Simulation summary

Zr3SSe4Te (P3m1) was studied in r²SCAN (remark: doubtful: it includes the strain energy of another functional's geometry), where its enthalpy of formation equals -1.5 eV/atom. Within MACE-MPA-0 (machine-learned potential), Hf1 O6 Pb2 Zr1 (Amm2, #38) is found to have an enthalpy of formation of -2.7 eV/atom. Within rSCAN, WMoN (I-4m2) (remark: doubtful: it includes the strain energy of another functional's geometry) is found to have an enthalpy of formation of -0.3 eV/atom. Within GGA-PBE, Ca1 Hg1 Pb1 Se3 (P-6, #174) is found to have an enthalpy of formation of -0.5 eV/atom.